First-principles data

Task: estimate the ensemble Monte Carlo (on r²SCAN's valleys corrected by HSE06, with an input set by hand) result for delafossite silver aluminium oxide (R-3m) (bands: hse06, direction: fastest, kelvin: 300, field: 300, length: 50, deformation: 0.5) (remark: with an input chosen by hand).
Answer: electron drift velocity vd at E = 300 kV/cm 2.31 10⁷ cm/s, ensemble-averaged electron energy at a field strength of 300 kV/cm 0.220 eV, average electron transit velocity for the first 50 nm traveled in a 300 kV/cm field 2.23 10⁷ cm/s and electron drift mobility in the field direction from Monte Carlo simulation 310 cm² V⁻¹ s⁻¹

Task: estimate the ensemble Monte Carlo (on r²SCAN's valleys corrected by HSE06) result for Ruddlesden-Popper dibarium stannate (I4/mmm).
Answer: electron drift velocity vd at E = 300 kV/cm 1.23 10⁷ cm/s